Calculated properties

CoSb2-type iridium pernitride
functional: rMS-RPBEl
remark: doubtful: it includes the strain energy of another functional's geometry
formation energy: 0.7 eV/atom

trigonal CaKSbI6 [P312]
functional: r²SCAN
volume: 46 Å³/atom

half-Heusler NiYbSb, neutral V_Yb, 24-site supercell
functional: AM05
remark: 4f moments left out
density of states within about 0.4 eV of the Fermi level: 0.963 states/eV per atom
net spin moment of the cell: 0.004 μB
largest spin moment on one atom: 0.001 μB

orthorhombic Li2KSb [Pmmn]
functional: LDA
hole mass (harmonic mean over directions): 0.336 m_e
shear modulus (Hill average): 13.90 GPa
Young's modulus (Hill average): 33.64 GPa
highest zone-centre vibration of the computed cell: 416.6 cm⁻¹
Poisson's ratio (Hill average): 0.210
longitudinal speed of sound in a polycrystal: 3.625 km/s

rhombohedral SnGe4Si9 [R3m], neutral V_Si (site 3 of 9), 42-site supercell
functional: HSE06
remark: doubtful: a label or description may not fit the structure that was computed
density of states within about 0.4 eV of the Fermi level: 0.119 states/eV per atom

NiSi2 [Fm-3m], neutral Ni vacancy, 24-atom cell
functional: r²SCAN
density of states within about 0.4 eV of the Fermi level: 0.252 states/eV per atom

tetragonal AuZr8 [I4/mmm], (100) face, thickness t = 14.3 Å
functional: HSE06
work function: 3.4 eV

monoclinic InCuMg2Se4 [Cm], neutral V_Se (next to 1 In and 3 Mg), 32-site supercell
functional: r²SCAN
mean outward shift of the defect site's first shell of neighbours: -0.152 Å
largest shift of a host atom: 0.783 Å